Q: What does HSE give for HfIn2Tl (I-4m2)?
A: The formation energy is -0.02 eV/atom.

Q: What does GGA-PBEsol give for HgCu2SiSTe2Se (Cm)?
A: The polycrystalline transverse sound velocity is 1.907 km/s and the Debye temperature Θ_D from the average sound velocity is 221.6 K.